Simulation summary

We ran DD-RSH-CAM on B at the Mo position in 2H-MoSe2 and found that its nearest-neighbour B–Se distance, charge state -2 is 2.02 Å and its off-center displacement of B (charge state -2) is 0.87 Å.

We ran HSE06 hybrid DFT on B at the Zn position in ZnSe (zinc selenide) and found that its nearest-neighbour B–Se distance, charge state +1 is 2.13 Å and its off-center displacement of B (charge state +1) is 0.02 Å.

We ran HSE06 hybrid DFT on B at the Se position in alpha-GeSe (space group Pnma) (remark: this charge state isn't settled) and found that its nearest-neighbour B–Se distance, charge state +3 is 1.97 Å, its off-center displacement of B (charge state +3) is 1.55 Å, its nearest-neighbour B–Ge distance, charge state 0 is 2.11 Å, its off-center displacement of B (charge state 0) is 1.12 Å, its nearest-neighbour B–Ge distance, charge state -2 is 2.10 Å and its off-center displacement of B (charge state -2) is 0.31 Å.

When interstitial B in GeAsSe (space group Pnna) is calculated with r²SCAN+rVV10, the nearest-neighbour B–Se distance, charge state +3 is 2.08 Å and the nearest-neighbour B–Ge distance, charge state -1 is 2.08 Å.

We ran r²SCAN+rVV10 on B at the As position in As2Se3 (space group C2/m) (Wyckoff position 4i, 6-fold coordinated by Se, average bond length 2.69 Å) and found that its nearest-neighbour B–Se distance, charge state 0 is 2.06 Å, its off-center displacement of B (charge state 0) is 0.79 Å, its nearest-neighbour B–Se distance, charge state -2 is 2.05 Å and its off-center displacement of B (charge state -2) is 0.79 Å.

When a B interstitial in cristobalite-like GeSe2 (space group I-42d) is calculated with r²SCAN+rVV10 (remark: the guest may have taken a host atom's site), the nearest-neighbour B–Se distance, charge state +2 is 2.03 Å and the nearest-neighbour B–Se distance, charge state +1 is 2.03 Å.